Calculated properties

Ir(111), with a quarter layer of O in fcc hollows (2×2), recoil ejection of IrO from the surface, kick along the outward normal to the group IrO as a whole with ligands that it shared with its neighbours, which has 9 Ir-Ir and 2 O-Ir bonds to the surface and whose Ir lies 1.22 Å below the highest atom, 1.02 nm² cell at 0 K, one trajectory after a recoil of 9.908 eV by r2SCAN molecular dynamics -> IrO center-of-mass kinetic energy along the surface normal at 17.04 fs 8.59 eV, IrO center-of-mass kinetic energy along the surface normal at 38.04 fs 6.62 eV, IrO center-of-mass kinetic energy along the surface normal at 59.04 fs 4.71 eV, IrO center-of-mass kinetic energy along the surface normal at 83.04 fs 3.60 eV, IrO center-of-mass kinetic energy along the surface normal at 115.93 fs 2.18 eV, IrO center-of-mass kinetic energy along the surface normal at 154.93 fs 1.28 eV